DFT results

Within r2SCANh, a Pt-for-Li substitution (Pt_Li) in rhombohedral Li₂PNO₆ in R32, rhombohedral (7.14% Pt) is found to have a computed ε(lowest unoccupied) − ε(highest occupied) of 0.000 eV, a total magnetization of the cell of 1 μB and a maximum atom-resolved spin moment of 0.865 μB.